Calculated properties

With DFT (r2SCAN), we obtain for vacancy-assisted diffusion of substitutional zinc on yttrium sites in C-type yttrium(III) oxide (path: the lowest for long-range travel, charge -4) (remark: the pair may not be bound; not checked against measurements) a migration energy ΔE<sub>m</sub> of 2.40 eV.

Calculations on an O atom (in C4H14N2OZr; bonded to H and Zr; accepting an H bond from O, donating an H bond to O) of the adsorbed product of the step O-Zr(NMe2)3* + H2O → O-Zr(NMe2)2(OH)* + HNMe2 (earlier: Zr(NMe2)4 binds at O-H and loses NMe2 as HNMe2) on amorphous Ta<sub>2</sub>O<sub>5</sub> with 4.7 OH groups/nm² (coverage 0.79 per nm²) with r2SCAN+rVV10 (remark: one small patch, and a learned potential made the glass; the surface is metastable, as it has a lower form; one NMe2 had taken a further hydrogen beforehand, which the equation doesn't show; the product may have lower forms) yield an O-H bond distance of 0.97 Å, an O-Zr bond distance of 1.95 Å, a H···A hydrogen-bond length (accepted from O) of 2.03 Å, a H···A contact length of the donated hydrogen bond (A = O) of 1.90 Å and a vertical distance above the highest heavy atom of the adsorbate-free surface of -0.4 Å.

With harmonic transition-state theory on RPBE//rev-vdW-DF2, we obtain for the reaction AlH3F* → AlH3* + F* on Al/Ru-terminated RuAl(110) a log10 k<sub>f</sub>(200 °C) in s⁻¹ of 8.0, a log10 k<sub>f</sub>(300 °C) in s⁻¹ of 9.2, a log10 k<sub>f</sub>(400 °C) in s⁻¹ of 10.0 and a log10 of the reverse rate constant in s⁻¹ at 300 °C, per site at unit coverages of 13.1.

With G0W0@ωB97X-D3(BJ)//ωB97X-D3(BJ), we obtain for gaseous (CF3)2C=CH2 (name: hexafluoroisobutene) (remark: not checked against measurements) a binding energy of the occupied level numbered 11 from the HOMO, degenerate sets counted once of 20.5 eV, a binding energy of the occupied level numbered 12 from the HOMO, degenerate sets counted once of 20.7 eV, a binding energy of the occupied level numbered 13 from the HOMO, degenerate sets counted once of 20.9 eV, a binding energy of the occupied level numbered 14 from the HOMO, degenerate sets counted once of 21.9 eV, a binding energy of the occupied level numbered 15 from the HOMO, degenerate sets counted once of 24.1 eV and a binding energy of the occupied level numbered 16 from the HOMO, degenerate sets counted once of 24.2 eV.